First-principles data

* diffusion of the interstitial F along the Σ5 (310)[001] symmetric tilt grain boundary in fluorite CoSi2: RPBE (remark: not checked against measurements; some host atoms leave their sites in the lowest form) segregation energy referenced to the identical defect in bulk CoSi2 (negative values favor segregation) -1.36 eV